First-principles data

Pt₂Nd₂O₇ (331) surface (space group Fd3̄m), outermost layer O, subsurface O and Nd₃PtO₄, from the bulk band edges by r2SCAN (remark: 4f levels left out) -> CBM depth below vacuum 3.8 eV
Ti3Pt4Bi2Sb2 (space group I-42m), (001) surface, ending in half a plane of Pt over TiBi2, from the bulk band edges by r2SCAN -> CBM depth below vacuum 4.0 eV